Computed values

Crystal & Space group & Theory & Remark & Net moment [μB per atom] \\
\hline
Sc$_{3}$Ni$_{7}$B$_{2}$ & No. 65 & DFT-r2SCAN & - & 0.0 \\
MoPo$_{2}$O$_{7}$ & No. 14 & DFT-r2SCAN & - & 0.0 \\
LiAl3ON3H & C2/m & DFT-r2SCAN & - & 0.0 \\
DyCuS$_{2}$ & No. 166 & DFT-r2SCAN & 4f moments left out & 0.0 \\